Task: estimate the r2SCAN with spin-orbit coupling result for Ag3 Bi1 Se3 in R3c (temperature: 300, doping: 20).
Answer: inertial (conductivity) effective mass at 300 K with 10²⁰ electrons/cm³ 0.64 m₀, doping-optimized n-type power factor at 300 K for a 10 fs scattering time 9.4 μW/(cm K²), peak thermoelectric power factor (PF) for electrons along the most favorable axis at 300 K with a constant relaxation time of 10 fs 11.5 μW/(cm K²), p-type conductivity mass at 300 K and a doping level of 10²⁰ cm⁻³ 0.43 m₀, (S²σ)_max for hole doping (CRTA, τ = 10 fs, T = 300 K) 2.6 μW/(cm K²) and maximum p-type power factor along the best axis at 300 K (τ = 10 fs) 3.1 μW/(cm K²)